Computed values

the Li2AgGe(0001) surface in R-3m, #166 (terminated by Li over Ag) was studied in DFT-r2SCAN, where its outer atoms move out from slab middle (Li) equals -0.07 Å.
the NiRuGa2(0 0 1) surface in P4/mmm, #123 (terminated by a half layer of Ga over NiRu) was studied in DFT-r2SCAN, where its outer atoms move out from slab middle (Ga) equals -0.21 Å.
The (101) surface of NdNi2As2 in I4/mmm (ending in As over Ni) was studied in DFT-r2SCAN, where its outer atoms move out from slab middle (As) equals 0.03 Å.
the SrCu2S2(1 0 0) surface in Pnma, #62 (terminated by a half layer of Sr over S) was studied in DFT-r2SCAN, where its outer atoms move out from slab middle (Sr) equals -0.68 Å.
the Fe3Ga4(1 1 -1) surface in C2/m, #12 (terminated by a half layer of Fe over FeGa) was studied in DFT-r2SCAN, where its outer atoms move out from slab middle (Fe) equals -0.15 Å.
Within DFT-r2SCAN, the (10-11) surface of Co2Ir3 in R-3m (ending in half a plane of Ir over Ir and Co) is found to have an outer atoms move out from slab middle (Ir) of -0.19 Å.
Within DFT-r2SCAN, the cubic double perovskite Pb2MgWO6(1 0 0) surface (terminated by a half layer of Pb2O2 over MgWO4) is found to have an outer atoms move out from slab middle (O) of 0.05 Å and an outer atoms move out from slab middle (Pb) of -0.37 Å.
Within DFT-r2SCAN, the CdGeAsP(0 1 0) surface in Cc, #9 (terminated by CdAs over Ge) is found to have an outer atoms move out from slab middle (Cd) of -0.41 Å and an outer atoms move out from slab middle (As) of 0.38 Å.
the CsSmMnSe3(0 1 1) surface in Cmcm, #63 (terminated by Mn over Se) was studied in r²SCAN+rVV10, where its outer atoms move out from slab middle (Mn) equals -0.17 Å.
Within DFT-r2SCAN, the Pb3O(OH)2I2(0 0 1) surface in C2/m, #12 (terminated by I over Pb) is found to have an outer atoms move out from slab middle (I) of -1.56 Å.
Within DFT-r2SCAN, the ordered Sr0.2Ca0.8O(0 1 0) surface in C2/m, #12 (terminated by SrCa4O5 over SrCa4O5) is found to have an outer atoms move out from slab middle (Sr) of 0.07 Å and an outer atoms move out from slab middle (Ca) of -0.17 Å.
the NaCdSb(1 0 0) surface in Pnma, #62 (terminated by Na over Cd) was studied in r²SCAN+rVV10, where its outer atoms move out from slab middle (Na) equals -0.24 Å.